Simulation summary

HSE06 ΔSCF on r2SCAN+rVV10 geometries gives a surface Hf atom (bonded to 5 O, and to P of the adsorbate; 0.9 Å below the adsorbate-free surface's top heavy atom) beside intact adsorbed PH3 on bare monoclinic HfO2(001) (coverage 0.95 per nm²) (remark: its lab check passed, but had no case like this; the surface is metastable, as it has a lower form; its calibration, in a metal, may not carry over; less sure for a transition metal in a compound) a core-level Hf 4f7/2 binding energy (from the vacuum level of the adsorbate-free surface, calibrated to one measured line) of 22.05 eV.
HSE06 ΔSCF on r2SCAN+rVV10 geometries gives a Hf atom (bonded to 4 Cl, and to 2 O of the surface) of intact adsorbed HfCl4 on Ge(100)-(2×1), with one OH and one H on each dimer, and every OH on the same side of the row (coverage 0.78 per nm²) (remark: its lab check passed, but had no case like this; its calibration, in a metal, may not carry over; at best metastable, as a reacted form is lower; less sure, as electrons probably drifted into a level that the hole pulls down; less sure for a transition metal in a compound) a core-level Hf 4f7/2 binding energy (from the vacuum level of the adsorbate-free surface, calibrated to one measured line) of 21.61 eV.
PBEsol ΔSCF on r2SCAN+rVV10 geometries predicts that a Hf atom (bonded to 4 I, and to 2 O of the surface) of intact adsorbed HfI4 on amorphous SiO₂ terminated with 2.1 OSiMe3 and 2.1 OH per nm² (at a coverage of 0.69/nm²) (remark: its lab check passed, but had no case like this; one small patch, and a learned potential made the glass; the surface is metastable, as it has a lower form; its calibration, in a metal, may not carry over; less sure for a transition metal in a compound) has a core-level Hf 4f7/2 binding energy (from the vacuum level of the adsorbate-free surface, calibrated to one measured line) of 21.29 eV.
PBEsol ΔSCF on r2SCAN+rVV10 geometries gives a Hf atom (in Cl3Hf; bonded to 3 Cl, and to 3 F of the surface) of reacted HfCl4 (split into Cl3Hf (on F and Ga) and Cl (on Ga)) on fluorinated β-Ga2O3(010), with 2.9 terminal F and 8.7 bridging F per nm² (coverage 0.73 per nm²) (remark: its lab check passed, but had no case like this; the surface is metastable, as it has a lower form; its calibration, in a metal, may not carry over; other products may be lower; less sure for a transition metal in a compound) a core-level Hf 4f7/2 binding energy (from the vacuum level of the adsorbate-free surface, calibrated to one measured line) of 23.79 eV.
PBEsol ΔSCF on r2SCAN+rVV10 geometries predicts that a Hf atom (bonded to 4 N, and to Cu of the surface) of intact adsorbed Hf(NEtMe)4 on pristine copper (111) substrate (at a coverage of 0.67/nm²) (remark: its lab check passed, but had no case like this; its calibration, in a metal, may not carry over; less sure for a transition metal in a compound) has a core-level Hf 4f7/2 binding energy (from the Fermi level, calibrated to one measured line) of 15.29 eV.